Simulation summary

r²SCAN ΔSCF on r²SCAN+rVV10 geometries run on clean a-InGaZnO4 slab, surface Zn atom (bonded to 3 O, and to N of the adsorbate; 1.5 Å below the adsorbate-free surface's top heavy atom) beside intact adsorbed SiMe3(NMe2), surface concentration Γ = 0.86 nm⁻² (remark: its lab check passed, but had no case like this; one small patch, and a learned potential made the glass; its calibration, in a metal, may not carry over) finished: Zn 2p3/2 core ionization energy (relative to the vacuum level of the surface with no adsorbate, calibrated using one experimental peak) = 1027.35 eV